First-principles data

r2SCAN with independent particles and HSE06's gap, where absorption reaches 1 per μm predicts that Ru11TcO47Br [P1] (gap: HSE06, wavelength: 589, thickness: 500) has a photon energy at which absorption reaches 1 per μm of 2.98 eV.
r2SCAN+rVV10 gives 2H-VTe2 [P63/mmc] a density of 6.47 g/cm³, an energy above competing phases of 136 meV/atom and a cohesive energy of 3.72 eV/atom.
HSE predicts that the rubidium potassium selenide RbKSe [F4̄3m] has a theoretical least direct gap of 3.03 eV.
the study of a defect (r2SCAN, against HSE06's band edges, with one trapped carrier's self-interaction removed) predicts that the Li_Zn defect in CuZn₁₄Ga₃Al₆TaV₇N₃₂ [P1] has a defect's formation energy in mid-gap, under the growth that favours it of 0.55 eV.